B27 iron monoboride (001), 8.0 Å film | DFT (PBEsol) | magnetic moment per atom: 0.9 μ_B/atom
hexagonal CuAl [P-6m2] | DFT (r2SCAN) | cell length a: 2.750 angstrom | unit-cell parameter c: 4.048 angstrom
trigonal ordered Sn0.25Ge0.75 (10-10) [P-3m1], 3.6 Å film, hydrogen-capped | DFT (PBEsol) | surface formation energy with respect to the bulk and H2 molecules: 0.284 J m-2
Sc5InN6 [C2/m] | DFT (LDA) (remark: doubtful: the gap is so narrow that the bands may be inverted) | orientationally averaged effective hole mass (harmonic average): 0.388 m_0